{"formula": "Hf5VRu4", "sg": "P4/mmm", "case": "(101) surface, 12.6 Å film", "xc": "GGA-PBEsol", "remark": "not the ground state; doubtful", "surface energy per unit area [J/m^2]": 2.9}
{"formula": "BiCaO2Cl(110)", "sg": "P21/m", "case": "10.2 Å thick", "xc": "HSE", "calculated VBM–CBM gap [eV]": 4.3}
{"formula": "Al5In3Sb4As4", "sg": "Cm", "xc": "GGA-PBEsol", "volume [Å3/atom]": 28}
{"formula": "Mo6VNb", "sg": "P4/mmm", "case": "substitutional Ti on the Nb site, substitution level 1/4", "xc": "BEEF-vdW", "electronic density of states near the Fermi level (within about 0.4 eV) [states/eV per atom]": 0.593}
{"formula": "Mg7Sb", "sg": "P-6m2", "case": "neutral Mg vacancy (site 1 of 3), 48-atom cell", "xc": "DFT-LDA", "remark": "doubtful", "electronic density of states near the Fermi level (within about 0.4 eV) [states/eV per atom]": 0.403}
{"formula": "In4Hf3O12", "sg": "P1", "xc": "GGA-PBEsol", "remark": "doubtful", "reciprocal of the direction-averaged inverse hole effective mass [mₑ]": 2.374}
{"formula": "Ru3NbTi2", "sg": "P4/mmm", "xc": "HSE", "C33 [GPa]": 406.0, "C44 [GPa]": 95.85, "VRH Poisson's ratio": 0.314}
{"formula": "Al6Cu2Ru", "sg": "P-3m1", "xc": "r2SCAN+SOC", "remark": "doubtful", "electronic density of states near the Fermi level (within about 0.2 eV) [states/eV per atom]": 0.366}
{"formula": "HfCo2Si2", "sg": "I4/mmm", "case": "substitutional Re on the Si site, substitution level 1/10", "xc": "SG4", "energy of substitution [eV]": 3.7}
{"formula": "K2TcCl6", "case": "(111) film, about 11 Å thick, with Rb for the outermost K", "xc": "GGA-PBEsol", "electronic density of states near the Fermi level (within about 0.2 eV) [states/eV per atom]": 1.299}
{"formula": "ZnPd2CoSc4(10-10)", "sg": "R-3m", "case": "6.6 Å thick", "xc": "r²SCAN", "mean nearest-neighbor separation [angstrom]": 2.622, "geometric slab thickness excluding atomic radii [angstrom]": 5.403, "shortest interatomic distance [angstrom]": 2.449}
{"formula": "BiMnO4", "sg": "I41/amd", "xc": "r²SCAN", "largest on-site spin moment [μ_B]": 1.608}